Computed values

HgZn3Se2Te2 (Pm)
functional: MACE-MPA-0 (machine-learned potential)
E_f: -0.48 eV per atom

ordered Sr0.5Ca0.5TaO3 (Amm2, #38)
functional: SevenNet-0 (machine-learned potential)
E_f: -2.77 eV per atom

Ni3RuSi8 (Cmmm, #65)
functional: PET-OMat-S (machine-learned potential)
E_f: -0.35 eV per atom

B2CSe (P3m1, #156)
functional: rev-vdW-DF2
E_f: 0.25 eV per atom

Al6C5 (C2/m, #12)
functional: LAK
remark: doubtful: it includes the strain energy of another functional's geometry
E_f: 0.25 eV per atom

Cu2ScGaO4 (P-3m1)
functional: MACE-MPA-0 (machine-learned potential)
E_f: -1.97 eV per atom

AsBr4Li (R-3m, #166)
functional: vdW-DF-C09
E_f: -0.95 eV per atom

Al2BiLaO6 (P4/mmm, #123)
functional: MACE-MPA-0 (machine-learned potential)
E_f: -2.80 eV per atom

HfTi3N4Cl4 (Cmm2)
functional: PBE+D3(BJ)
E_f: -1.70 eV per atom

ordered In0.4Al0.6N (R3m, #160)
functional: PET-OMat-S (machine-learned potential)
E_f: -0.74 eV per atom

ordered In0.375Ga0.5Al0.125Se (P3m1, #156)
functional: PBE+D3(BJ)
E_f: -0.52 eV per atom

ordered InCl0.5I0.5 (P4/mmm, #123)
functional: PBE
E_f: -0.66 eV per atom